Computed values

Compound  Symmetry  System  observed  Theory  Remark  Result
tetragonal VTiLa2O6  P4/mmm  -  -  GGA-PBE  -  density of states within about 0.2 eV of the Fermi level 0.467 states/eV per atom; spin polarisation near the Fermi level 24.73 %; largest spin moment on one atom 1.500 μB
cubic ScMg  Pm-3m  on the lattice of MgEr  -  GGA-PBEsol  -  density of states within about 0.2 eV of the Fermi level 1.357 states/eV per atom; mean Fermi velocity 3.051 10⁵ m/s
hexagonal BiSbTe4  P-6m2  -  -  GGA-PBE  -  density of states within about 0.2 eV of the Fermi level 0.688 states/eV per atom
In2GaTe2Se  Immm  -1.5% uniaxial strain along [010]  -  GGA-PBEsol  -  density of states within about 0.2 eV of the Fermi level 0.378 states/eV per atom; energy relative to the unstrained cell 1.851 meV/atom; uniaxial stress, positive in tension -1.456 GPa
monoclinic W3Ge2Si4  Cm  at 8 GPa  -  r²SCAN  -  density of states within about 0.2 eV of the Fermi level 0.080 states/eV per atom
Ti2HgN2  P4mm  at 10 GPa  -  GGA-PBE  -  density of states within about 0.2 eV of the Fermi level 0.425 states/eV per atom
orthorhombic ReW2  Fmmm  +2% biaxial strain in the (001) plane, other dimensions held  -  GGA-PBEsol  -  density of states within about 0.2 eV of the Fermi level 0.798 states/eV per atom; mean Fermi velocity 6.342 10⁵ m/s; energy relative to the unstrained cell 28.26 meV/atom; mean in-plane stress, positive in tension 14.10 GPa
orthorhombic SbAlPAs  Pmm2  -  -  GGA-PBEsol  -  density of states within about 0.2 eV of the Fermi level 0.213 states/eV per atom; shear modulus (Hill average) 29.68 GPa; Young's modulus (Hill average) 75.48 GPa; Poisson's ratio (Hill average) 0.271; longitudinal speed of sound in a polycrystal 4.362 km/s; transverse speed of sound in a polycrystal 2.443 km/s
monoclinic CrMoSi2  P21  -1.6% biaxial strain in the (100) plane  -  GGA-PBEsol  -  density of states within about 0.2 eV of the Fermi level 0.866 states/eV per atom; energy relative to the unstrained cell 9.667 meV/atom; mean in-plane stress, positive in tension -7.474 GPa
C11b molybdenum disilicide  -  +2.4% uniaxial strain along [001], other dimensions held  -  GGA-PBE  -  density of states within about 0.2 eV of the Fermi level 0.106 states/eV per atom; energy relative to the unstrained cell 10.88 meV/atom; uniaxial stress, positive in tension 10.54 GPa
cubic mercury(I) oxide  Pn-3m  at 2 GPa  -  r2SCAN+D3(BJ)  doubtful  density of states within about 0.2 eV of the Fermi level 0.225 states/eV per atom
Sn2PbSi  Pmm2  -1.5% biaxial strain in the (001) plane  -  LAK  doubtful  density of states within about 0.2 eV of the Fermi level 0.085 states/eV per atom
orthorhombic MoTaTi2Si4  Pmm2  -  -  GGA-PBEsol  -  density of states within about 0.2 eV of the Fermi level 0.441 states/eV per atom
PdNiSi  P-62m  -  -  GGA-PBE  -  density of states within about 0.2 eV of the Fermi level 0.246 states/eV per atom
B2 PdZr  Pm-3m  -  -  GGA-PBE  -  density of states within about 0.2 eV of the Fermi level 1.218 states/eV per atom; mean Fermi velocity 4.690 10⁵ m/s
orthorhombic AgAuNi2  Pmm2  -2% uniaxial strain along [100]  -  GGA-PBEsol  -  density of states within about 0.2 eV of the Fermi level 1.169 states/eV per atom; mean Fermi velocity 2.373 10⁵ m/s; spin polarisation near the Fermi level -57.40 %; largest spin moment on one atom 0.334 μB; energy relative to the unstrained cell 3.054 meV/atom; uniaxial stress, positive in tension -3.644 GPa
tetragonal ordered Ni3Ge0.5Si0.5  P4/mmm  -1% biaxial strain in the (001) plane  -  optB88-vdW  doubtful  density of states within about 0.2 eV of the Fermi level 0.476 states/eV per atom
fcc platinum  -  -  plasma energy 6.6 eV (300 K, infrared Drude fit)  GGA-PBEsol  -  density of states within about 0.2 eV of the Fermi level 1.804 states/eV per atom; mean Fermi velocity 4.358 10⁵ m/s; Drude plasma energy (mean over directions) 8.810 eV; resistivity times mean free path, ρλ (mean over directions) 3.455 10⁻¹⁶ Ω m²
HfTiSi4  Amm2  -0.5% uniaxial strain along [001]  -  GGA-PBE  doubtful: the average over energy may be far from the value at the Fermi level itself, and can even change the other way  density of states within about 0.2 eV of the Fermi level 0.241 states/eV per atom
Pd3Bi2AlCl2  I-4m2  at 2 GPa  -  PBE+D3(BJ)  -  density of states within about 0.2 eV of the Fermi level 0.310 states/eV per atom
rhombohedral silver aluminum telluride  R-3m  on the lattice of AuAlTe2  -  LDA  -  density of states within about 0.2 eV of the Fermi level 0.348 states/eV per atom; mean Fermi velocity 5.535 10⁵ m/s
Mo6PtAl  Pm-3  -  -  r²SCAN  doubtful  density of states within about 0.2 eV of the Fermi level 0.553 states/eV per atom
AuCuSn8  C222  -1% uniaxial strain along [100]  -  GGA-PBE  -  density of states within about 0.2 eV of the Fermi level 0.436 states/eV per atom
trigonal MoVAs2  P3m1  -  -  r²SCAN  -  density of states within about 0.2 eV of the Fermi level 0.622 states/eV per atom
Sr2HfRuO6  I4/m  +1% biaxial strain in the (100) plane  -  GGA-PBE  -  density of states within about 0.2 eV of the Fermi level 0.286 states/eV per atom; spin polarisation near the Fermi level -99.03 %; largest spin moment on one atom 1.403 μB; energy relative to the unstrained cell 2.329 meV/atom; mean in-plane stress, positive in tension 2.942 GPa
MoSi2-type CuHf2  I4/mmm  +0.8% biaxial strain in the (001) plane  -  r2SCAN+SOC  -  density of states within about 0.2 eV of the Fermi level 0.476 states/eV per atom; mean Fermi velocity 3.719 10⁵ m/s
NbRu  P4/mmm  +1% uniaxial strain along [110]  -  WC  -  density of states within about 0.2 eV of the Fermi level 1.161 states/eV per atom; mean Fermi velocity 4.639 10⁵ m/s
rhombohedral bismuth ferrite  R3c  -  ordered moment 3.8 μB (for Fe, approximate)  LDA  not the ground state  density of states within about 0.2 eV of the Fermi level 0.612 states/eV per atom; spin polarisation near the Fermi level -64.68 %; largest spin moment on one atom 2.688 μB
rhombohedral Cr2RbKO3  R-3m  at 3 GPa  -  GGA-PBE  -  density of states within about 0.2 eV of the Fermi level 0.748 states/eV per atom; spin polarisation near the Fermi level 55.47 %
trigonal NbHf4  P-3m1  at 0.5 GPa  -  GGA-PBE  -  density of states within about 0.2 eV of the Fermi level 0.864 states/eV per atom
tetragonal indium oxide  P-4m2  -  -  AM05+U  -  density of states within about 0.2 eV of the Fermi level 0.240 states/eV per atom
tetragonal Cu3PtAs2  P-4m2  +1.5% shear strain between [001] and [110]  -  LDA  -  density of states within about 0.2 eV of the Fermi level 0.377 states/eV per atom; energy relative to the unstrained cell 0.112 meV/atom